DFT results

At the HISS level, a nearest-neighbor F(O)–V(O) pair in α-quartz SiO2 (net spin 1 μB at charge +2 and 0 μB at charge +1, in a metastable form at charge +2) (remark: one charge is never the lowest (negative U); the pair isn't bound at some charges; from an extrapolated curve; such values missed their lab check) shows a reorganization energy in charge state +2, from the optimized geometry of charge state +1 of 2.04 eV and a HR factor, q = +2, starting at the q = +1 geometry of 77.
At the r²SCAN level, the point defect F(O) in θ-Al2O3 (on the O site with 3 Al neighbours at a mean 1.79 Å, net spin 0 μB at charge +1 and 1 μB at charge 0, in a metastable form at charge +1) (remark: one charge is never the lowest (negative U); such values missed their lab check) shows a reorganization energy in charge state +1, from the optimized geometry of charge state 0 of 2.69 eV, a HR factor, q = +1, starting at the q = 0 geometry of 56, an effective phonon frequency ħΩ for charge state +1 in the +1/0 configuration coordinate diagram of 45 meV, an effective phonon frequency ħΩ for charge state 0 in the +1/0 configuration coordinate diagram of 53 meV and a PL FWHM (0 K, hole capture, initial charge 0) of 0.88 eV.
According to r²SCAN, the point defect Al(i) in AlN (net spin 0 μB at charge +3 and 1 μB at charge +2, in a metastable form at charge +2) (remark: one charge is never the lowest (negative U); from an extrapolated curve; such values missed their lab check) has a reorganization energy in charge state +2, from the optimized geometry of charge state +3 of 1.44 eV.
According to DD-r²SCAN, the point defect Os(Mg) in MgO (net spin 3 μB at charge +3 and 2 μB at charge +2) (remark: such values missed their lab check) has a reorganization energy in charge state +3, from the optimized geometry of charge state +2 of 1.20 eV, a HR factor, q = +3, starting at the q = +2 geometry of 15, an effective phonon frequency ħΩ for charge state +3 in the +3/+2 configuration coordinate diagram of 78 meV, a reorganization energy in charge state +2, from the optimized geometry of charge state +3 of 1.21 eV, a HR factor, q = +2, starting at the q = +3 geometry of 15 and an effective phonon frequency ħΩ for charge state +2 in the +3/+2 configuration coordinate diagram of 75 meV.